{"compound": "Mg₂NbRh₅B₂", "space_group": "P4/mbm, tetragonal", "method": "DFT (r2SCAN)", "(ρλ)_max (worst transport axis) [×10⁻¹⁶ Ω m²]": 29.1}
{"compound": "Fe2Pd8Pt", "space_group": "C2/m", "method": "DFT (r2SCAN)", "(ρλ)_max (worst transport axis) [×10⁻¹⁶ Ω m²]": 17.8, "transport spin polarisation [%]": 55}
{"compound": "EuMgNi₂Ge₂", "space_group": "P3̄m1, trigonal", "method": "DFT (r2SCAN)", "(ρλ)_max (worst transport axis) [×10⁻¹⁶ Ω m²]": 33.1}
{"compound": "La₃MgRh₈", "space_group": "R3m, rhombohedral", "method": "DFT (r2SCAN)", "(ρλ)_max (worst transport axis) [×10⁻¹⁶ Ω m²]": 20.9}